According to RPBE ΔSCF on r2SCAN+rVV10 geometries, a surface Mo atom (bonded to 10 Mo, and to C of the adsorbate; 0.1 Å above the adsorbate-free surface's top heavy atom) beside intact adsorbed 1,3-dimethylimidazol-2-ylidene on clean Mo(110) (coverage = 0.89/nm2) (remark: its lab check passed, but had no case like this) has a core-level Mo 3d5/2 binding energy (from the Fermi level, calibrated to one measured line) of 227.71 eV and a core-level Mo 3d5/2 binding-energy shift (relative to the substrate's own line) of -0.19 eV.